Task: estimate the transition-state theory on r2SCAN+rVV10 result for the reaction [C6H5FN]* + HfCl4 → Cl* + [C6H5FN]HfCl3 at a full inhibitor layer of FC6H4NH2 (bound by FC6H4NH2 + OH* → C6H5NF* + H2O; 3.3 per nm²), less one molecule per cell, on a-HfO₂ with a surface OH coverage of 6.7 per nm² (surface cell area 1.19 nm², p = 10 Pa) (remark: not checked against measurements; from a constrained structure, not a true saddle; one patch of a glass that a learned potential made; with estimated vibrations).
Answer: log10 of the prefactor of the reaction from the adsorbed state in s⁻¹ (250 °C) 13.1 and log10 of the rate constant of the reaction from the adsorbed state in s⁻¹ (250 °C) -2.3